At the ωB97M-V/SMD//B3LYP-D4 level, the first transition state in the aqueous cleavage of the Si-O bond of Si(OH)F2-OSi(OH)3 (a cluster model of SiO2) by HO2⁻ (keeping its O-O bond) (3 further explicit waters, etchant at 1 mol/L, associative path; at this point: Si-O forms and H transfer) shows a Si-O Wiberg bond order (bond to the leaving group) of 0.75, an intrinsic atomic orbital charge on the central Si of 2.03 e, an intrinsic atomic orbital charge on the leaving O of -1.03 e and a Si-O Wiberg bond order (forming bond) of 0.12.